DFT results

With DFT (PBEsol), we obtain for wurtzite GaN (stress-free) (remark: not checked against measurements) an electromechanical coupling kt² of 1.5 %.

Calculations on a tin-on-carbon substitution in 4H-SiC (on the 2b site with 4 Si neighbours at a mean 1.88 Å) with hybrid DFT (HSE06) yield a lowest stable charge of 0.00 e.